First-principles data

| Formula | Symmetry | Functional | Result | observed |
|---|---|---|---|---|
| ZrVSi | P4/nmm | r²SCAN | E_form -0.81 eV/atom | - |
| Ti2LiNa3O6 | C2/m | HSE06 | mean atomic volume 10.3 Å³/atom | - |
| MoH2 | P63mc | r²SCAN | net magnetic moment μ 0.00 μB per atom | - |
| Sn2SeI2 | P-3m1 | r²SCAN, of the electrons alone, at long wavelengths | birefringence 0.753; real part of the refractive index 3.180 | - |
| Ga2Zn3NiHf3 | P-62m | r²SCAN | E_form -0.51 eV/atom | - |
| Sn6AgAs2P | R-3m | r²SCAN+rVV10 | mass density 6.82 g/cm³; decomposition energy (negative if stable) 91 meV/atom; energy of cohesion 3.30 eV/atom; N(E_F) 0.45 per eV per atom | - |
| Na3BN2 | C2/m | HSE06 | calculated minimum vertical gap between the valence and conduction bands 3.06 eV | - |
| LiCsTe | Pmma | r²SCAN+rVV10 | mean atomic volume 40.4 Å³/atom | - |
| YLuC2Br2 | Cm | r²SCAN+rVV10, for the best-conducting or the mean polarisation | E_pl of the lowest plasmon mode (best-conducting or average polarization) 2.56 eV | - |
| AuBaSi | P213 | isotropic Eliashberg theory in PBEsol | superconducting T_c within the isotropic approximation to Eliashberg theory 0.0 K | - |
| ZrCl4 | I41/amd | r²SCAN+rVV10 | mass density 3.45 g/cm³; decomposition energy (negative if stable) 70 meV/atom; energy of cohesion 4.34 eV/atom | ZrCl4 (P2/c): cohesive energy = 4.28 eV per atom (heats of formation); ZrCl4 (monoclinic, P2/c): density = 2.8 g/cm³ |
| IrAsS | Pca21 | r²SCAN | mean atomic volume 16.4 Å³/atom | - |